Computed values

Q: What does TASK give for Pb4SSe2Te (Pmm2, No. 25) (remark: doubtful)?
A: The electron band mass is 0.33 m_0.

Q: What does HSE06 give for MoAlGe (P3_212, No. 153) (remark: without LO-TO splitting)?
A: The highest-frequency Γ mode without LO–TO splitting is 370 1/cm.

Q: What does AM05 give for PbSi3C3Sn (Pm, No. 6)?
A: The volume is 15.7 Å^3/atom.

Q: What does HSE06 give for CaMnSi2O6 (R-3, No. 148) (-1% uniaxial strain along [11-20])?
A: The unit-cell parameter a is 5.266 angstrom, the unit-cell parameter c is 16.07 angstrom, the D_calc is 3.216 g/cm^3, the avg. NN distance r_NN is 1.711 angstrom, the distance from calcium to the closest atom in its first coordination shell is 2.353 angstrom and the longest Ca bond length in the first coordination shell is 2.365 angstrom.
Experiment gives unstrained CaMnSi2O6 (johannsenite, C2/c) a density of 3.56 g/cm³.

Task: estimate the HSE06 result for Sc2ZrIn (P4/mmm, No. 123) (+1% biaxial strain in the (001) plane).
Answer: density of states within about 0.2 eV of the Fermi energy 0.701 states/eV per atom, average band velocity magnitude at E_F 3.971 10⁵ m/s, strain energy 1.097 meV atom⁻¹ and average in-plane stress (tensile positive) 0.692 GPa

Task: estimate the PBEsol result for Nb5Mo (Cmmm) (remark: without LO-TO splitting).
Answer: highest-frequency Γ mode without LO–TO splitting 237 1/cm

Task: estimate the r²SCAN+SOC result for Zr3HfAl8 (P3m1, No. 156).
Answer: E_f -0.59 eV/atom

Q: What does PBEsol give for Sc2TeSe (P-6m2)?
A: The θ_D from elastic constants is 335.1 K.

Q: What does PBEsol give for MgGa2 (P-62m)?
A: The intrinsic resistivity at 300 K is 16.0 μΩ-cm.

Q: What does HSE06 give for La6AsP3Se2 (C2) (+0.8% biaxial strain in the (100) plane)?
A: The density of states within about 0.4 eV of the Fermi energy is 0.277 states/eV per atom, the strain energy is 1.386 meV atom⁻¹ and the average in-plane stress (tensile positive) is 0.992 GPa.

Task: estimate the HSE06 result for Au2AsPO8 (C2, No. 5).
Answer: calculated band gap E_g 3.60 eV

Task: estimate the r2SCAN result for Pb5C4Ge (I-4m2, No. 119) (+0.5% biaxial strain in the (001) plane).
Answer: frequency of the lowest Γ-point optical mode (negative values denote imaginary frequencies) 31.10 1/cm